Simulation summary

DFT-PBE predicts that fluorite-type LuH2 (space group #225) has a lowest ω_opt(Γ) (< 0 if imaginary) of 957.9 cm⁻¹.

DFT-PBE gives WO3 (space group Pm-3m) (+1.5% biaxial strain in the (001) plane) a lowest ω_opt(Γ) (< 0 if imaginary) of -367.0 cm⁻¹.

DFT-PBE gives Ge3SSe2 (space group I4/mmm) a lowest ω_opt(Γ) (< 0 if imaginary) of -121.5 cm⁻¹.

SevenNet-l3i5+D3(BJ) (machine-learned potential) predicts that rhombohedral TiSi4C5 (space group #160) has a lowest ω_opt(Γ) (< 0 if imaginary) of 67.96 cm⁻¹.

DFT-PBE predicts that beta-PtO2 (+2.4% equibiaxial strain in (001), other strain components zero) has a lowest ω_opt(Γ) (< 0 if imaginary) of 160.9 cm⁻¹.

PET-OMat-S (machine-learned potential) gives hexagonal close-packed Ru (biaxial ε_∥ = +0.5%, (0001) plane) a lowest ω_opt(Γ) (< 0 if imaginary) of 189.9 cm⁻¹.

MACE-MPA-0 (machine-learned potential) gives tetragonal Al5N2P2As (space group #119) (remark: doubtful: it relaxed to a cell whose proportions differ from the given one's by over 8%) a lowest ω_opt(Γ) (< 0 if imaginary) of 85.21 cm⁻¹.

DFT-PBEsol predicts that hexagonal ZrSe (space group #194) has a lowest ω_opt(Γ) (< 0 if imaginary) of 168.9 cm⁻¹.

SevenNet-l3i5 (machine-learned potential) predicts that rhombohedral WNi (space group #166) has a lowest ω_opt(Γ) (< 0 if imaginary) of 74.11 cm⁻¹.

DFT-PBEsol gives anduoite (RuAs2) (under uniaxial strain of +1.5% in the [010] direction, other dimensions fixed) a lowest ω_opt(Γ) (< 0 if imaginary) of 128.0 cm⁻¹.

r2SCAN+D3(BJ) gives wurtzite AlSb (space group #186) a lowest ω_opt(Γ) (< 0 if imaginary) of 50.33 cm⁻¹ and an orientationally averaged electronic relative permittivity ε_r,∞ of 9.974. As measured, AlSb (cubic, F-43m) has an electronic permittivity of 10.2.

DFT-PBE gives trigonal Al3AsSb2 (space group #156) a lowest ω_opt(Γ) (< 0 if imaginary) of 47.21 cm⁻¹.

SevenNet-0+D3(BJ) (machine-learned potential) gives SnSi6C7 (space group R3m) a lowest ω_opt(Γ) (< 0 if imaginary) of 76.61 cm⁻¹.

DFT-PBEsol predicts that cubic LaCu2In (space group #225) (under uniaxial strain of -1.5% in the [111] direction) has a lowest ω_opt(Γ) (< 0 if imaginary) of 83.50 cm⁻¹.

GFN1-xTB (tight binding) predicts that tetragonal ZrTi3Se8 (space group #115) has a lowest ω_opt(Γ) (< 0 if imaginary) of -105.9 cm⁻¹.

DFT-PBEsol predicts that orthorhombic RuSe2 (space group #58) (under uniaxial strain of -0.8% in the [010] direction) has a lowest ω_opt(Γ) (< 0 if imaginary) of 125.6 cm⁻¹.

PET-MAD-S 1.6 (machine-learned potential) gives orthorhombic Ti2VWSi8 (space group #21) a lowest ω_opt(Γ) (< 0 if imaginary) of 158.7 cm⁻¹.

PBE+D3(BJ) predicts that rhombohedral In2TeSe (space group #160) has a lowest ω_opt(Γ) (< 0 if imaginary) of 35.67 cm⁻¹.

DFT-PBE gives orthorhombic SrMgH4 (space group #36) a lowest ω_opt(Γ) (< 0 if imaginary) of 81.31 cm⁻¹, an orientationally averaged electronic relative permittivity ε_r,∞ of 4.122 and a polarization-averaged long-wavelength refractive index of 2.030.

MACE-MPA-0 (machine-learned potential) gives wurtzite GaAs (space group #186) (under uniaxial strain of +2.4% in the [0001] direction) a lowest ω_opt(Γ) (< 0 if imaginary) of 61.85 cm⁻¹.

PBE+D3(BJ) predicts that rhombohedral Al2PSb (space group #160) (at a pressure of 8 GPa) has a lowest ω_opt(Γ) (< 0 if imaginary) of 47.76 cm⁻¹.

SevenNet-0 (machine-learned potential) predicts that Ru2Co3Ag5 (space group P-6m2) has a lowest ω_opt(Γ) (< 0 if imaginary) of 17.71 cm⁻¹.

PBE+D3(BJ) gives β-GaS a lowest ω_opt(Γ) (< 0 if imaginary) of 20.89 cm⁻¹, an orientationally averaged electronic relative permittivity ε_r,∞ of 6.499 and a polarization-averaged long-wavelength refractive index of 2.549. In experiments on it, the electronic permittivity is 6.7 (hexagonal, in the basal plane) and the refractive index is 2.715 (at 633 nm).

DFT (r2SCAN) predicts that cubic Cu2AgIn (space group #216) (in the Li2AgIn lattice) has a lowest ω_opt(Γ) (< 0 if imaginary) of 33.39 cm⁻¹.

SevenNet-0+D3(BJ) (machine-learned potential) gives tetragonal SrZnNF (space group #129) a lowest ω_opt(Γ) (< 0 if imaginary) of 53.20 cm⁻¹.

PET-OMAD-S (machine-learned potential) predicts that SC16 CuBr (at a pressure of 6 GPa) has a lowest ω_opt(Γ) (< 0 if imaginary) of 35.13 cm⁻¹.

PET-OMat-S (machine-learned potential) gives Ru4GeSi3 (space group Pm) a lowest ω_opt(Γ) (< 0 if imaginary) of 118.6 cm⁻¹.

MACE-MPA-0 (machine-learned potential) predicts that Pd3NiGe2Si2 (space group Pm) has a lowest ω_opt(Γ) (< 0 if imaginary) of 85.97 cm⁻¹.

PET-OMAD-S (machine-learned potential) gives Al4PAs2Sb (space group Pm) (-2.25% biaxial strain in the (010) plane) a lowest ω_opt(Γ) (< 0 if imaginary) of 50.71 cm⁻¹.

DFT (LDA) predicts that ZrNiSn half-Heusler (biaxial ε_∥ = -2%, (001) plane) has a lowest ω_opt(Γ) (< 0 if imaginary) of 196.6 cm⁻¹.

GFN1-xTB (tight binding) predicts that a 2D sheet of NbSe2 (ε_biax = -1.5% in plane) has a lowest ω_opt(Γ) (< 0 if imaginary) of 112.1 cm⁻¹.

rVV10 predicts that hexagonal NaNbS2 (space group #194) (biaxial ε_∥ = -2.25%, (0001) plane) has a lowest ω_opt(Γ) (< 0 if imaginary) of 55.60 cm⁻¹.